Calculated properties

We ran DFT (PBEsol) on O at the (10-13)[1-210] symmetric tilt grain boundary of hcp Ru (one solute atom per 0.67 nm²) (remark: only its sign in r2SCAN was checked against measurements) and found that its ΔW_sep per solute atom (Rice-Wang), solute at the most stable site of either fracture surface, negative for embrittlement is -3.36 eV.
We ran RPBE on Mg at the Σ5 (001) twist grain boundary in bcc Mo (one solute atom per 0.99 nm²) (remark: only its sign in r2SCAN was checked against measurements) and found that its ΔW_sep per solute atom (Rice-Wang), solute at the most stable site of either fracture surface, negative for embrittlement is -1.70 eV.
When Ti segregated at the Σ5 (210)[001] symmetric tilt grain boundary in fcc Ir (one solute atom per 0.83 nm²) is calculated with DFT (PBEsol) (remark: only its sign in r2SCAN was checked against measurements; the fracture surfaces are metastable), the ΔW_sep per solute atom (Rice-Wang), solute at the most stable site of either fracture surface, negative for embrittlement is -0.16 eV.
We ran RPBE on O at the fcc Cu Σ17(410)[001] symmetric tilt grain boundary (one solute atom per 0.79 nm²) (remark: only its sign in r2SCAN was checked against measurements) and found that its Rice-Wang change in work of separation per solute atom, solute left in its as-cleaved position (negative if embrittling) is -0.92 eV.
We ran DFT (PBEsol) on B-doped Σ5 (001) twist grain boundary in fcc Rh (one solute atom per 0.72 nm²) (remark: only its sign in r2SCAN was checked against measurements) and found that its ΔW_sep per solute atom (Rice-Wang), solute at the most stable site of either fracture surface, negative for embrittlement is -0.18 eV.
When C substituted for Si at the (211) twin boundary of C11b-type WSi2 (one solute atom per 0.85 nm²) is calculated with RPBE (remark: not checked against measurements), the ΔW_sep per solute atom (Rice-Wang), solute at the most stable site of either fracture surface, negative for embrittlement is 0.18 eV.
When W substituting for Ni at the Σ3 (112)[1-10] symmetric tilt grain boundary in CsCl-type NiAl (one solute atom per 0.80 nm²) is calculated with DFT (PBEsol) (remark: not checked against measurements), the ΔW_sep per solute atom (Rice-Wang), solute at the most stable site of either fracture surface, negative for embrittlement is 0.10 eV.
When Al substituting for Co at the coincidence interface of Si-terminated CoSi2(111) with Ru(0001) (one solute atom per 0.86 nm², matched at 7:13 surface cells, rotated by 5.2°, Ru strained by 2% and 2%) is calculated with RPBE (remark: the same calculation in r2SCAN missed its lab check; an idealized interface, with no sites tried inside the Ru; the conductor would break within itself first), the Rice-Wang embrittlement energy per solute atom, signed negative for embrittlers and positive for cohesion enhancers, solute ending up on the Ru fracture surface is 0.62 eV.
We ran rev-vdW-DF2 on interstitial N at the coincidence interface of C54 TiSi2(001) with two sheets of graphene (one solute atom per 0.59 nm², matched at 1:4 surface cells, rotated by 0.1°, graphene strained by -2.8% and -3.4%, with a the shortest axis and c the longest) (remark: the same calculation in r2SCAN missed its lab check; an idealized interface, with no sites tried inside the graphene) and found that its strengthening/embrittling energy per solute atom in the Rice-Wang model (solute on the cleaved graphene face, embrittling when negative) is 5.57 eV.
When N at the coherent Cu(111)/bilayer h-BN interface (one solute atom per 0.66 nm², matched at 1:1 surface cells, rotated by 0°, BN strained by 0.7% and 0.7%) is calculated with r2SCAN+rVV10 (remark: the same calculation in r2SCAN missed its lab check; an idealized interface, with no sites tried inside the BN; includes a transfer of charge that parted faces wouldn't have), the ΔW_sep per solute atom (Rice-Wang), solute on the BN fracture surface, negative for embrittlement is 3.61 eV and the W_sep(segregated) − W_sep(clean) per unit area, solute on the BN fracture surface is 0.88 J/m^2.
When silver substituted for titanium at the (011) twin boundary in C54-structured TiSi2 (one solute atom per 1.13 nm², with a the shortest axis and c the longest) is calculated with r2SCAN meta-GGA (remark: not checked against measurements; the fracture surfaces are metastable), the Rice-Wang change in work of separation per solute atom, solute left in its as-cleaved position (negative if embrittling) is -1.86 eV, the ΔW_sep per unit area, no solute redistribution after cleavage is -0.26 J/m^2 and the surface segregation energy from a substitutional site in bulk TiSi2, solute left at its as-cleaved site (negative if bound) is -2.40 eV.
When P at the coincidence interface of Ru(0001) with O-terminated α-quartz SiO2(0001) (one solute atom per 0.82 nm², matched at 13:4 surface cells, rotated by 13.9°, SiO2 strained by -0.9% and -0.9%) is calculated with RPBE (remark: the same calculation in r2SCAN missed its lab check; an idealized interface, with no sites tried inside the SiO2; the fracture surfaces are metastable; the bare oxygen-rich face may have a lower form), the Rice-Wang embrittlement energy per solute atom, signed negative for embrittlers and positive for cohesion enhancers, solute ending up on the Ru fracture surface is -0.63 eV.
We ran DFT (PBEsol) on a Cu_Al substitutional defect at the Σ9 (221)[1-10] symmetric tilt GB in RuAl (CsCl type) (one solute atom per 0.80 nm²) (remark: not checked against measurements) and found that its Rice-Wang change in work of separation per solute atom, solute left in its as-cleaved position (negative if embrittling) is -0.06 eV.
We ran r2SCAN meta-GGA on Mn at the coincidence interface of Cu(111) with N-terminated WC-type TaN(0001) (one solute atom per 0.66 nm², matched at 4:3 surface cells, rotated by 30°, TaN strained by -0.6% and -0.6%) (remark: this method missed its lab check; an idealized interface, with no sites tried inside the TaN; the fracture surfaces are metastable) and found that its ΔW_sep per solute atom (Rice-Wang), solute on the TaN fracture surface, negative for embrittlement is -0.76 eV and its W_sep(segregated) − W_sep(clean) per unit area, solute on the TaN fracture surface is -0.18 J/m^2.
When Cl at the Ir/TiN coincidence phase boundary with (111) planes facing each other and N-terminated TiN (one solute atom per 1.02 nm², matched at 16:13 surface cells, rotated by 13.9°, TiN strained by 0.8% and 0.8%) is calculated with DFT (PBEsol) (remark: the same calculation in r2SCAN missed its lab check; an idealized interface, with no sites tried inside the TiN), the ΔW_sep per solute atom (Rice-Wang), solute on the TiN fracture surface, negative for embrittlement is -1.92 eV.
When the Mn_Al substitutional defect at the (101) symmetric [010]-tilt grain boundary in θ-CuAl2 (one solute atom per 0.92 nm²) is calculated with r2SCAN meta-GGA (remark: not checked against measurements; a lower structure of the clean boundary exists), the ΔW_sep per solute atom (Rice-Wang), solute at the most stable site of either fracture surface, negative for embrittlement is 0.17 eV, the segregation-induced change in ideal work of fracture per unit area, solute at its most stable site on either fracture surface is 0.03 J/m^2 and the E_seg^FS (substitutional in bulk CuAl2 → lowest-energy site on either fracture surface, negative = bound) is 0.04 eV.
When S substituting for Co at the coincidence interface of Si-terminated CoSi2(111) with two sheets of graphene (one solute atom per 1.10 nm², matched at 3:7 surface cells, rotated by 10.9°, graphene strained by 0.1% and 0.1%) is calculated with RPBE+D4 (remark: the same calculation in r2SCAN missed its lab check; an idealized interface, with no sites tried inside the graphene), the strengthening/embrittling energy per solute atom in the Rice-Wang model (solute on the cleaved graphene face, embrittling when negative) is 4.46 eV.
When interstitial C at the tetragonal MoSi2(110)/N-terminated TiN(111) interface (one solute atom per 0.71 nm², matched at 4:9 surface cells, rotated by 0.1°, TiN strained by 0.9% and 0.6%) is calculated with r2SCAN meta-GGA (remark: this method missed its lab check; an idealized interface, with no sites tried inside the TiN; the fracture surfaces are metastable), the ΔW_sep per solute atom (Rice-Wang), solute on the MoSi2 fracture surface, negative for embrittlement is -0.71 eV and the W_sep(segregated) − W_sep(clean) per unit area, solute on the MoSi2 fracture surface is -0.16 J/m^2.
We ran r2SCAN meta-GGA on phosphorus at the coherent interface between Rh(111) and Ru(0001) (one solute atom per 0.75 nm², matched at 1:1 surface cells, rotated by 0°, Ru strained by -0.6% and -0.6%) (remark: this method missed its lab check; an idealized interface, with no sites tried inside the Ru; the host has moments that may be an artifact; the conductor would break within itself first) and found that its Rice-Wang embrittlement energy per solute atom, signed negative for embrittlers and positive for cohesion enhancers, solute ending up on the Ru fracture surface is -1.79 eV and its W_sep(segregated) − W_sep(clean), solute on the Ru free surface is -0.38 J/m^2.
We ran r2SCAN meta-GGA on F-segregated Mo(110)/Ru(0001) coincidence interface (one solute atom per 1.05 nm², matched at 15:16 surface cells, rotated by 24.7°, Ru strained by 3% and 0.9%) (remark: this method missed its lab check; an idealized interface, with no sites tried inside the Ru) and found that its Rice-Wang embrittlement energy per solute atom, signed negative for embrittlers and positive for cohesion enhancers, solute ending up on the Mo fracture surface is -3.82 eV and its W_sep(segregated) − W_sep(clean), solute on the Mo free surface is -0.58 J/m^2.
We ran r2SCAN meta-GGA on F at the Mo/TiN coincidence phase boundary, (110) plane of Mo against the N-terminated (111) plane of TiN (one solute atom per 0.98 nm², matched at 14:13 surface cells, rotated by 0.8°, TiN strained by 0.2% and -2.7%) (remark: this method missed its lab check; an idealized interface, with no sites tried inside the TiN; the fracture surfaces are metastable) and found that its ΔW_sep per solute atom (Rice-Wang), solute on the TiN fracture surface, negative for embrittlement is -2.68 eV and its W_sep(segregated) − W_sep(clean) per unit area, solute on the TiN fracture surface is -0.44 J/m^2.
We ran RPBE on interfacial Pt in the Cu(111)/bcc-Ta(110) coincidence-lattice supercell (one solute atom per 0.78 nm², matched at 14:10 surface cells, rotated by 10.2°, Ta strained by 3.1% and -2.7%) (remark: the same calculation in r2SCAN missed its lab check; an idealized interface, with no sites tried inside the Ta; the conductor would break within itself first) and found that its Rice-Wang embrittlement energy per solute atom, signed negative for embrittlers and positive for cohesion enhancers, solute ending up on the Ta fracture surface is -0.46 eV.
When interstitial H at the metastable form of the coincidence interface of Al3Sc(111) with N-terminated wurtzite AlN(000-1) (one solute atom per 1.16 nm², matched at 4:13 surface cells, rotated by 13.9°, AlN strained by 3.2% and 3.2%) is calculated with r2SCAN meta-GGA (remark: this method missed its lab check; an idealized interface, with no sites tried inside the AlN; the clean interface may be only metastable; the conductor would break within itself first; the fracture surfaces are metastable; includes a transfer of charge that parted faces wouldn't have), the ΔW_sep per solute atom (Rice-Wang), solute on the AlN fracture surface, negative for embrittlement is -1.87 eV and the W_sep(segregated) − W_sep(clean) per unit area, solute on the AlN fracture surface is -0.26 J/m^2.
When interstitial C at the metastable form of the coincidence interface of tetragonal MoSi2(110) with O-terminated α-quartz SiO2(0001) (one solute atom per 1.59 nm², matched at 9:7 surface cells, rotated by 19°, SiO2 strained by 4.4% and 4%) is calculated with r2SCAN meta-GGA (remark: this method missed its lab check; an idealized interface, with no sites tried inside the SiO2; the partner has distorted; the clean interface may be only metastable; may not be fully relaxed; the host has moments that may be an artifact; the conductor would break within itself first; the fracture surfaces are metastable; the bare oxygen-rich face may have a lower form), the ΔW_sep per solute atom (Rice-Wang), solute on the MoSi2 fracture surface, negative for embrittlement is 0.61 eV and the W_sep(segregated) − W_sep(clean) per unit area, solute on the MoSi2 fracture surface is 0.06 J/m^2.